Computed values

aqueous-phase silicon–nitrogen bond scission by H2F3⁻ in silicon oxynitride modeled as the Si(OSiH3)2(NH2)-NHSiH3 cluster, microsolvated by 3 extra waters, 1 mol/L etchant, associative route
functional: ωB97M-V/C-PCM//B3LYP-D4
remark: this method missed its lab check
Gibbs free energy of the fourth transition state (Si-N bond cleavage) relative to the separated reactants at 25 °C: -20.0 kJ/mol
ΔG_PC relative to isolated reactants (T = 25 °C): -91.0 kJ/mol

reaction SiF3-OHf(OH)3 + H2O (aqueous Si–O cleavage, Hf silicate cluster model), extra explicit H2O: 3, medium: pure water, mechanism: associative
functional: r2SCAN-D4/SMD//B3LYP-D4
remark: this method missed its lab check; in ωB97M-V/SMD it lies below a neighboring minimum, so is no barrier from that side; includes the metal's uptake of water; the metal may hold too few waters; forms with a further bridge, which can be much lower, were left out
ΔG(TS4) vs. separated reactants (H transfer, 25 °C): -33.8 kJ/mol

the aqueous cleavage of the Si-B bond of SiF3-BH3⁻ (a cluster model of boron-doped silicon) by OH⁻, 3 further explicit waters, etchant at 1 mol/L, associative path
functional: ωB97M-V/SMD//B3LYP-D4
remark: this method missed its lab check; in ωB97M-V/SMD it lies below a neighboring minimum, so is no barrier from that side; continuum solvation is poor at so high a charge
Gibbs free energy of the fourth transition state (Si-B bond cleavage) relative to the separated reactants at 25 °C: 1.6 kJ/mol

Si–O bond cleavage in SiF3-OSn(OH)3 (tin silicate cluster model) by HF2⁻ in aqueous solution, microsolvated by 3 extra waters, 1 mol/L etchant, associative route
functional: ωB97M-V/SMD//B3LYP-D4
remark: this method missed its lab check; in ωB97M-V/SMD it lies below a neighboring minimum, so is no barrier from that side; includes the metal's uptake of water; the metal may hold too few waters; forms with a further bridge, which can be much lower, were left out
Gibbs energy ΔG of the 2-fold H-transfer transition state TS4 referenced to the separate reactants at 25 °C: -72.4 kJ/mol